Q: What does r²SCAN give for interstitial H in amorphous In-Al-Zn oxide (In:Al:Zn = 3:1:2) (154-atom sample no. 2) (remark: a learned potential made the glass; not checked against measurements; the RPA puts such levels lower in energy)?
A: The +1/-1 charge-state transition level measured downward from the CBM (each charge at its preferred site, non-hydride configurations excluded at -1) is -1.03 eV and the +1/-1 transition level depth below the conduction band edge, from the global-minimum site of each charge state is -0.64 eV.

Q: What does r2SCAN on r2SCAN+rVV10 geometries give for an O atom (bonded to C, and to Zr of the surface; O-C 1.17 Å, O-surface Zr 2.43 Å; one of 2 alike) of intact adsorbed W(CO)6 on ZrO2(-111) (monoclinic, clean surface) (coverage 0.75 per nm²)?
A: The O Bader charge (ground state) is -1.23 e, the Bader charge on O in the core-hole state, including the charge of the hole is -0.76 e, the increase in the adsorbate's Bader electron population with the core hole (an overestimate of the charge transfer) is 0.16 and the CLS_max − CLS_min for O 1s over like atoms (initial state) is 0.17 eV.

Task: estimate the HSE06 on r2SCAN geometries result for an In atom (bonded to 6 O; 3.19 Å from the defect) at an O vacancy holding one H (charge +1; as H on metal; the missing O was bonded to 1 In and 2 Ga; nearest metals Ga at 1.9 Å, In at 2.3 Å, Ga at 2.5 Å, Ga at 2.8 Å and Ga at 3.5 Å) in a-InGaO (In:Ga = 1:2) (remark: such values missed their lab check, which had only other elements; a learned potential made the glass).
Answer: C_Q(¹¹⁵In) -239 MHz

Task: estimate the r²SCAN result for a Ga dopant on a P site in cubic InP (space group F-43m) (in its lowest form at each charge) (remark: the spin is unsure).
Answer: V_rel (q = 0) 8.7 Å3, minimum dE_f/dε over defect orientations for biaxial tensile strain in the (001) plane, charge state 0 -62 meV/%, largest (most positive or least negative) strain derivative of the formation energy among defect orientations, (001) biaxial tension, q = 0 -20 meV/%, rate of change of the formation energy with uniaxial-stress tensile strain along [110], q = 0, lowest value over orientations -31 meV/% and strain sensitivity of the defect formation energy under [110] uniaxial tensile stress, signed maximum over orientations (q = 0) -10 meV/%

Q: What does r²SCAN give for Ca on Al's site next to a vacancy of Al in wurtzite AlN (space group P63mc) (net spin 1 μB at charge -1 and 2 μB at charge -2, in a metastable form at charge -2) (remark: the spin is unsure; the pair isn't bound at some charges; this method missed its lab check)?
A: The (-/2-) thermodynamic transition level above the valence band edge is 3.58 eV and the (-/2-) thermodynamic transition level below the conduction band edge is 1.33 eV.

Q: What does r²SCAN give for interstitial oxygen near the interface between amorphous HfO2 and the underlying amorphous Al2O3 (1.8 Å into the amorphous HfO2 from interface 1, bonded to 2 Al + 1 O at charge +2, bonded to 4 Al at charge -2) (remark: one site in one model; the glass itself may hold the carrier; the defect moves or rebonds away from this site; not converged with the cell's size; its depth differs with its charge; the same calculation in HSE06 missed its lab check)?
A: The (0/-2) charge transition level above the VBM of amorphous HfO2 is 0.92 eV.

Task: estimate the r2SCAN+rVV10 result for the removal of one surface atom as Nb(g) on N/Nb(110) with 3.3 N atoms nm⁻² adsorbed on the originally clean surface (0.92 nm² cell) (remark: not checked against measurements; an upper bound).
Answer: lowest removal energy found among the sites, with any ligands supplied by the surface 8.15 eV

Task: estimate the r2SCAN+rVV10 result for the band of the bend of CH bonded to two C and two Mo (mixed with the bend of CH bonded to two C and Mo; skeletal bend at CH bonded to two C and two Mo; the highest in wavenumber of 3 such; one mode per cell) at the reacting site after the step aniline → NHPh* + H* (aniline dissociates at a bond to H) on bare Mo(110) (1.1 nm² cell) (remark: the product may have lower forms).
Answer: assigned motion's contribution to the vibrational band 37 %

Task: estimate the HSE06//r2SCAN+rVV10 result for Si0.5Ge0.5(100)-(2×1), with one H on each dimer atom, after adsorbing 3.3 HCl per nm² (1.23 nm² cell) (remark: a rebuilt layer, which a real surface needn't reach; one random arrangement of the alloy; r2SCAN+rVV10 missed its lab check on level shifts).
Answer: VBM of the upper half of the slab vs. vacuum -5.75 eV and conduction band edge of the slab's upper half on the absolute (vacuum) scale -3.73 eV

Task: estimate the transition-state theory with Eckart tunneling on PBE0-D3(BJ)//ωB97X-D3(BJ) result for the gas-phase formation of AlClF2 and HCl from AlCl2F and HF by protonolysis (remark: the same calculation in ωB97M-V missed its lab check on rates; in ωB97M-V at 300 °C it's limited by collisions, so only an upper bound; overstated, as the saddle lies below the reactants).
Answer: log10 of the bimolecular rate constant in cm³/(molecule·s) at 100 °C (high-pressure limit) -9.3, log10 of the bimolecular rate constant in cm³/(molecule·s) at 200 °C (high-pressure limit) -9.2, log10 of the bimolecular rate constant in cm³/(molecule·s) at 300 °C (high-pressure limit) -9.3 and log10 of the bimolecular rate constant in cm³/(molecule·s) at 400 °C (high-pressure limit) -9.5

Task: estimate the binary-encounter-Bethe (BEB) theory on G0W0 levels//ωB97X-D3(BJ) result for gaseous B(PH3) (name: (phosphine)boron) (remark: this method missed its lab check; a ground state's spin is unsure).
Answer: maximum total electron-impact ionization cross section 8.03 Å²

Task: estimate the collision-limit rate theory on PBE0-D3(BJ)//ωB97X-D3(BJ) result for the ligand redistribution HfH3F(g) + BH3(g) → HfH4(g) + BH2F(g) (remark: not checked against measurements; no saddle was found, and the real rate may be far lower; the pair may be trapped as a complex).
Answer: base-10 logarithm of an upper limit to the limiting high-pressure rate constant k_∞ in cm³ molecule⁻¹ s⁻¹ at 100 °C -23.6, base-10 logarithm of an upper limit to the limiting high-pressure rate constant k_∞ in cm³ molecule⁻¹ s⁻¹ at 200 °C -20.6, base-10 logarithm of an upper limit to the limiting high-pressure rate constant k_∞ in cm³ molecule⁻¹ s⁻¹ at 300 °C -18.6 and base-10 logarithm of an upper limit to the limiting high-pressure rate constant k_∞ in cm³ molecule⁻¹ s⁻¹ at 400 °C -17.2

Task: estimate the HSE06 result for N on O's site near the interface of amorphous HfO2 on amorphous SiO2 (0.7 Å into the amorphous HfO2 from interface 1, at a site bonded to 1 Hf + 1 Si) (remark: one site in one model; the glass itself may hold the carrier; not converged with the cell's size; this method missed its lab check).
Answer: (+2/+1) charge transition level above the VBM of amorphous HfO2 0.96 eV, depth of the (+2/+1) defect level below the conduction band edge of amorphous HfO2 4.59 eV, (+2/+1) charge transition level above the VBM of amorphous SiO2 1.79 eV and depth of the (+2/+1) defect level below the conduction band edge of amorphous SiO2 5.69 eV

Q: What does TASK give for a C dangling bond (backed by three Si, a C adatom over a second-layer C) with added SH near the interface of SiO2 on the polar faces of 4H-SiC (0.4 Å into the amorphous SiO2 from interface 1, the Si face, (0001), of 4H-SiC against SiO2) (remark: one site in one model; shallow levels aren't counted; a lower structure may be missing; the passivant also bonds to other atoms; the defect moves or rebonds away from this site; a nearby site is lower; a lower state of another sort isn't counted; its depth differs with its charge)?
A: The stable charge state at the VBM of 4H-SiC is 2 e and the stable charge state at the CBM of 4H-SiC is 0.00 e.

Task: estimate the ωB97M-V/SMD//B3LYP-D4 result for hydrolytic cleavage of the indium–arsenic bond of the InAs model compound In(OH)2(H2O)-AsH2 by H3O⁺ in aqueous acid (6 further explicit waters, etchant at 1 mol/L, hydrolysis) (remark: this method missed its lab check; includes the metal's uptake of water; the metal may hold too few waters).
Answer: Gibbs free energy of association of the separated reactants into the reactant complex at 25 °C -52.3 kJ/mol, first-TS Gibbs energy measured from the separated reactants, 3 H transfers, 25 °C 42.3 kJ/mol, relative Gibbs free energy of the intermediate at 25 °C (bond not yet cleaved, nothing new on the metal centre apart from water, separated reactants = 0) -17.8 kJ/mol and G_rel of the product complex (25 °C, reference: infinitely separated reactants) -17.1 kJ/mol

Q: What does ωB97M-V/SMD//B3LYP-D4 give for the aqueous cleavage of the Si-Si bond of SiF-Si at a corner of a ten-atom cage cut from silicon and capped with H, as on a (111) face (a cluster model of silicon) by OH⁻ with N(CH3)4⁺ (3 further explicit waters, etchant at 1 mol/L, its parts already together, associative path) (remark: this method missed its lab check)?
A: The Gibbs free energy of association of the separated reactants into the reactant complex at 25 °C is 24.8 kJ/mol, the G(TS1) − G(separated reactants) for Si–O formation at 25 °C is 42.2 kJ/mol, the relative Gibbs energy of the intermediate adduct (25 °C, separated reactants taken as zero) is -25.8 kJ/mol, the free energy of the second transition state (Si–Si bond breaking with hydrogen transfer) with respect to the isolated reactants at 25 °C is 4.9 kJ/mol and the G_rel of the product complex (25 °C, reference: infinitely separated reactants) is -97.9 kJ/mol.

Q: What does r2SCAN molecular dynamics give for one impact of a neutral 50 eV Ar atom on GaN(0001) with three Cl for every four top Ga atoms (incident along the normal, aimed at a point 0.1 Å from the highest atom, which is Cl, on a line that passes 0.13 Å from Cl 2.1 Å above the top and 0.40 Å from Ga at the top, slab at 0 K) (remark: not checked against measurements; one trajectory, not a mean)?
A: The kinetic energy retained by the reflected argon is 2.20 eV, the E_out/E_in for reflected Ar is 4.4 %, the kinetic energy of the Cl ejected from the front is 1.79 eV, the exit angle of the Cl ejected from the front (from the normal) is 21 degrees, the angle of emergence of the backscattered Ar from the normal is 31 degrees and the scattering angle θ of reflected argon (from the direction of incidence) is 149 degrees.

Q: What does rev-vdW-DF2 give for BCl2 on Rh(100) (remark: some starts fell apart, so it may be short-lived)?
A: The q_ads (Bader) is -0.11 e, the work function change upon adsorption at one adsorbate per 1.16 nm² is 0.04 eV and the largest harmonic frequency of the adsorbed species is 802 cm^-1.

Task: estimate the rev-vdW-DF2 result for the reaction CCOH* → CCO* + H* on Al/Cu-terminated η2-CuAl(001) (axes b < c < a).
Answer: O-H bond length in the transition state (breaking bond) 1.43 Å, magnitude of the imaginary frequency at the transition state in the rigid-slab approximation 1303 cm^-1, net charge on the adsorbate at the saddle point (Bader partitioning) -2.53 e and zero-point vibrational energy correction to the forward reaction barrier -0.20 eV

Task: estimate the HSE06 at r2SCAN's lattice result for interstitial O next to interstitial O in HfO2 (space group Pca21) (charge +2, at a 3-fold site of O, C1 symmetry).
Answer: bond length O-O (the 3rd shortest at the defect) 1.439 Å, O–O interatomic distance ranked 2nd shortest at the defect 1.433 Å and length of the defect's shortest O-O bond 1.430 Å

Q: What does RPBE + harmonic transition-state theory on rescaled r2SCAN geometries and vibrations give for Ar_i diffusion in hexagonal Ti (space group P63/mmc) (in the slowest direction, along [001]) (remark: not checked against measurements; most of the impurity would be trapped at vacancies, so a measured diffusivity would be lower)?
A: The log10 diffusivity (m²/s, T = 100 °C) is -17.6, the log10 diffusivity (m²/s, T = 400 °C) is -12.3, the log10 diffusivity (m²/s, T = 800 °C) is -9.9, the diffusion E_a (local Arrhenius slope, 400 °C) is 0.87 eV and the base-10 logarithm of the Arrhenius prefactor for diffusion in m²/s at 400 °C is -5.8.

Q: What does rev-vdW-DF2//r2SCAN+rVV10 give for the reaction NH3(g) + CH3* → NH2* + CH4(g) (exchange with a surface group; the molecule's H atom bonds to the surface group's C atom, and the rest of the molecule stays on the surface) at a surface Al atom next to Ga on H-precovered GaN(0001), reaction site excepted (H on three top atoms in four, a neighbouring Ga bears H, 1.05 nm² cell) (remark: not checked against measurements)?
A: The reactant adsorption energy (negative if bound) is -1.77 eV, the reaction energy from separated reactants to separated products is -1.06 eV, the E_rxn with the gaseous product still adsorbed, relative to the separated reactants is -1.30 eV and the desorption energy of the gaseous product is 0.23 eV.

Task: estimate the RPBE-D3//r2SCAN+rVV10 result for aniline adsorbed on β-Si3N4(0001) with 6.0 Si-H and 6.0 NH per nm² (coverage 0.67 per nm², intact) (remark: not checked against measurements).
Answer: E_ads (negative for stable adsorption) -0.66 eV

Q: What does HSE06 give for an O atom (bonded to 2 Si at 1.61 Å with an angle of 140°; 3.6 Å from the defect's centre; 3.0 Å into the amorphous SiO2 from the interface) at a Si dangling bond (backed by three Si, a centre of the Pb family) with added SH (charge 0; 0.3 Å into the amorphous SiO2 from the interface) in a stack of Si(001) with an overlayer of SiO2 (model 3) (remark: one small model of the interface)?
A: The ground-state intrinsic atomic orbital (IAO) charge on the oxygen atom is -0.92 e.